Computed values

At the r²SCAN+SOC level, a neutral vacant gallium site (site 1 of 3) in monoclinic Ga7Ag2Sr3 (C2/m, monoclinic) (36-atom supercell, elemental reference states) (remark: doubtful: it includes the strain energy of another functional's geometry) shows a formation energy of 1.3 eV. According to DFT-HSE06, a neutral vacant ruthenium site in tetragonal Al4CuCo2Ru (P4/mmm, tetragonal) (32-atom supercell, elemental reference states) (remark: doubtful: it includes the strain energy of another functional's geometry) has a formation energy of 3.0 eV. According to DFT-PBEsol, a neutral vacant copper site in trigonal Al6Cu3Sr2 (P31m, trigonal) (33-atom supercell, elemental reference states) has a formation energy of 0.9 eV. At the DFT-PBEsol level, a neutral Te-on-Hg antisite (next to 1 Se and 3 Te) in Cd4Hg2SeTe5 (P3m1) (36-atom cell, from the pure elements) shows a formation energy of 1.6 eV. According to MACE-MPA-0 (machine-learned potential), a neutral vacant boron site (next to 4 P) in monoclinic AlB3P3As (Pm, monoclinic) (32-atom supercell, elemental reference states) has a formation energy of 1.6 eV. At the HSE06+D3(BJ) level, a neutral bromine self-interstitial in monoclinic VRbOBr4 (C2, monoclinic) (28-atom supercell, elemental reference states) (remark: doubtful: it includes the strain energy of another functional's geometry) shows a formation energy of 0.1 eV. At the DFT-PBEsol level, a neutral N vacancy (next to 4 Ti and 2 Zr) in CrTi2ZrN4 (P4/mmm) (32-atom cell, from the pure elements) shows a formation energy of 3.0 eV. According to DFT-HSE06, a neutral Li interstitial in FrCu3S2 (P-3m1) (36-atom cell, from the pure elements) (remark: doubtful: it includes the strain energy of another functional's geometry) has a formation energy of 0.8 eV. According to r²SCAN+rVV10, a neutral vacant nitrogen site (site 2 of 2) in orthorhombic CrCa3N3 (Cmcm, orthorhombic) (28-atom supercell, elemental reference states) (remark: doubtful: it includes the strain energy of another functional's geometry) has a formation energy of 3.8 eV. At the DFT-r2SCAN level, a neutral vacant fluorine site (6-fold site) in tetragonal MnKRb2F6 (I4/m, tetragonal) (30-atom supercell, elemental reference states) shows a formation energy of 4.6 eV. According to DFT-r2SCAN, a neutral tungsten antisite on the iridium site in orthorhombic IrWNb6 (Amm2, orthorhombic) (32-atom supercell, elemental reference states) (remark: doubtful) has a formation energy of 1.7 eV. According to SevenNet-0 (machine-learned potential), a neutral vacant copper site (next to 9 Cu, 2 La and 1 Ni) in triclinic Cu11NiLa (P-1, triclinic) (26-atom supercell, elemental reference states) has a formation energy of 0.9 eV.